DFT results

monoclinic Zr3Hf2YN6 (space group C2/m, monoclinic)
functional: PBEsol
near-Fermi-level density of states (DOS, window half-width ≈ 0.4 eV): 0.294 states/eV per atom
Voigt–Reuss–Hill shear modulus: 159.1 GPa
Hill-averaged Young's modulus: 395.1 GPa
Hill-averaged Poisson ratio: 0.242
longitudinal sound speed in the polycrystalline material: 7.098 km/s
aggregate shear-wave velocity VS: 4.143 km/s

orthorhombic V3NbTa4C8 (space group Pmm2, orthorhombic), Ge replacing C (Ge_C) (site 4 of 6), substitution level 1/16
functional: PBEsol
near-Fermi-level density of states (DOS, window half-width ≈ 0.4 eV): 0.405 states/eV per atom

Mg2WPd9 (space group P4/mmm)
functional: r2SCAN+SOC
near-Fermi-level density of states (DOS, window half-width ≈ 0.4 eV): 0.622 states/eV per atom

tetragonal BiTi2 (space group I4/mmm, tetragonal)
functional: MS1
near-Fermi-level density of states (DOS, window half-width ≈ 0.4 eV): 1.103 states/eV per atom

Sc3Se (space group P1), neutral Sc vacancy (14-fold site), 32-atom cell
functional: HSE06
near-Fermi-level density of states (DOS, window half-width ≈ 0.4 eV): 0.791 states/eV per atom

trigonal Cu3Co7 (space group P3m1, trigonal)
functional: MVS
near-Fermi-level density of states (DOS, window half-width ≈ 0.4 eV): 0.719 states/eV per atom
spin polarization near the Fermi level: -63.45 %
largest local spin magnetic moment μ_spin: 1.834 μ_B

tetragonal Pd2Fe3 (space group P4/mmm, tetragonal), Pt replacing Pd (PtPd) (site 2 of 2), with 25% platinum
functional: PBEsol
near-Fermi-level density of states (DOS, window half-width ≈ 0.4 eV): 0.869 states/eV per atom
spin polarization near the Fermi level: -36.51 %
net spin magnetization integrated over the cell: 17.77 μ_B
largest local spin magnetic moment μ_spin: 2.957 μ_B

Zr3HfTi2GeSi2 (space group Amm2)
functional: MS-B86bl
near-Fermi-level density of states (DOS, window half-width ≈ 0.4 eV): 0.684 states/eV per atom

HfNb5Mn4Ru2 (space group I4mm), close pair
functional: HSEsol
near-Fermi-level density of states (DOS, window half-width ≈ 0.4 eV): 0.275 states/eV per atom

monoclinic CrSc2C2 (space group C2/m, monoclinic), vanadium replacing Cr, substitution level 1/6
functional: HSE06
near-Fermi-level density of states (DOS, window half-width ≈ 0.4 eV): 0.399 states/eV per atom

NbIr (space group Pmma), Pt substituting for Nb (site 2 of 2), 1 in 12
functional: r2SCAN+rVV10
near-Fermi-level density of states (DOS, window half-width ≈ 0.4 eV): 0.697 states/eV per atom

TaNbRu5Co (space group P4/mmm)
functional: HISS
near-Fermi-level density of states (DOS, window half-width ≈ 0.4 eV): 0.773 states/eV per atom